First-principles data

With r²SCAN+rVV10, we obtain for C10H10F2O6 (space group P-1) an average volume per atom of 9.1 Å3/atom.